Computed values

We ran r2SCAN+rVV10 on an α-PbO2-type (TiO2)_16 cell with Sc occupying 2 and W occupying 1 of the Ti positions (minimum-energy configuration among those examined, symmetry P1, at zero applied stress) (remark: not checked against measurements; the α-PbO2-type cell's phonons weren't tested) and found that its mean bond length of Ti is 1.938 Å, its effective coordination number of Ti is 5.4, its mean bond length of W is 1.896 Å, its effective coordination number of W is 5.6, its mean bond length of Sc is 2.084 Å and its effective coordination number of Sc is 5.9. When HfH(NH2)Cl2 adsorbed on the Hf/N-terminated HfN(100) surface is calculated with r2SCAN+rVV10//rev-vdW-DF2 (remark: the same calculation in rev-vdW-DF2 missed its lab check), the formation energy (against Hf(s), HCl(g), NH3(g) and H2(g)) is -8.10 eV. We ran hybrid DFT (HSE06) on Sr incorporated on the In sublattice in indium aluminum arsenide (InAl3As4) (P-43m) (ordered alloy) and found that its distance from the Sr atom to its nearest neighbour, As (charge +1) is 2.90 Å, its displacement of the Sr atom from the lattice site (charge +1) is 0.48 Å, its distance from the Sr atom to its nearest neighbour, As (charge 0) is 2.88 Å, its displacement of the Sr atom from the lattice site (charge 0) is 0.41 Å, its distance from the Sr atom to its nearest neighbour, As (charge -1) is 2.85 Å and its displacement of the Sr atom from the lattice site (charge -1) is 0.05 Å. We ran PBE0-D3(BJ)//ωB97X-D3(BJ) on the gas-phase oxidative addition Cu(acac) + N2H4 → Cu(acac)(NH2)2 (acac: acetylacetonate) (remark: the same calculation in ωB97M-V missed its lab check on activation energies; spin-contaminated) and found that its activation enthalpy at 298 K (from separated reactants, singlet path) is 31.9 kJ/mol.